DFT results

r2SCAN with HSE06 band edges predicts that an aluminum antisite on the scandium site (AlSc) in ScAlO3 perovskite (remark: further charges may be stable) has a unpaired electrons (charge +2) of 0.00, a unpaired electrons (charge +1) of 1 and a unpaired electrons (charge 0) of 0.00.